Computed values

Cr impurity at the Mo(110)/bcc-Ta(110) coincidence-site-lattice interface, one solute atom per 0.63 nm², matched at 9:8 surface cells, rotated by 19.5°, Ta strained by 1.1% and 1.1% by RPBE (remark: not checked against measurements; an idealized interface, with no sites tried inside the Ta; an atom of the conductor has entered the other material) -> solute segregation energy to the lowest-energy site from a substitutional site in bulk Mo (negative if bound) -0.27 eV
bixbyite In2O3 in Ia-3, Os on In's site, charge +1, spin 1, on the In site with 6 O at a mean 2.18 Å, about Ci symmetry, nucleus: In with 6 O at 2.12 to 2.29 Å, 3.36 Å from the atom with the most spin, mean of 2 alike by r²SCAN on HSE06 geometries -> indium-115 quadrupole coupling constant eQV_zz/h 156 MHz, ∫(ρ↑ − ρ↓) dV over the atom's Voronoi cell 0.013 electrons